DFT results

## TiW4 (C2/m), (100) surface, 12.9 Å film
GGA-PBE results
surface formation energy: 3.38 J/m^2

## (111) L12 PtNi3 surface (Pm-3m), 4.2 Å slab
GGA-PBEsol results
surface formation energy: 2.10 J/m^2

## (010) HZO surface (Pc), 10.6 Å slab
SevenNet-0 (machine-learned potential) results
surface formation energy: 1.03 J/m^2

## (010) TlGaAlP3 surface (Imm2), 8.0 Å slab
DFT-LDA results
remark: doubtful: it includes the strain energy of another functional's geometry
surface formation energy: 0.85 J/m^2

## (10-10) wurtzite cadmium(II) sulfide surface, 3.6 Å slab
PET-OMAD-S+D3(BJ) (machine-learned potential) results
surface formation energy: 0.52 J/m^2

## (110) tetragonal lanthanum dicarbide surface (I4/mmm), 13.8 Å slab
GGA-PBE results
remark: doubtful: it includes the strain energy of another functional's geometry
surface formation energy: 0.51 J/m^2

## (010) MgSnO2 surface (P21/m), 7.0 Å slab
GGA-PBEsol results
surface formation energy: 0.79 J/m^2

## (110) antifluorite lithium selenide surface, 8.5 Å slab
GGA-PBE results
surface formation energy: 0.42 J/m^2

## Lu2Sc3N5 (Immm), (010) surface, 6.9 Å film
PET-OMAD-S+D3(BJ) (machine-learned potential) results
surface formation energy: 1.84 J/m^2

## (100) CdHg4Se5 surface (I-4m2), 4.4 Å slab
GGA-PBE results
surface formation energy: 0.11 J/m^2

## (110) MgCdTe2 surface (I-42d), 11.4 Å slab
DFT-LDA results
remark: doubtful: it includes the strain energy of another functional's geometry
surface formation energy: 0.44 J/m^2

## (10-10) Sc2GaN3 surface (P-3m1), 10.9 Å slab
GGA-PBE results
surface formation energy: 2.56 J/m^2